DFT-LDA predicts that Sr2SO (P4/mmm) (remark: doubtful: the cell and its end members may not have kept one structure) has an excess enthalpy over a mechanical mixture of Fm-3m SrO and Fm-3m SrS of 274.7 meV atom⁻¹.